DFT results

## Pb4SnSe4Te (#166), (11-20)-oriented surface, 4.3 Å film
r²SCAN results
surface energy σ: 0.2 J/m²

## Hf2SnS6 (#162), 2D sheet, 1 layer
LDA results
remark: doubtful: it includes the strain energy of another functional's geometry
formation energy: -1.2 eV/atom

## Zn2CdHgAs8 (C222)
PET-OMAD-S (machine-learned potential) results
volume per atom: 23 Å³ per atom

## Sn2Te3 (#166), P atom occupying a Te lattice site (3-fold site), 1 in 21
r2SCAN+rVV10 results
substitutional energy: 0.9 eV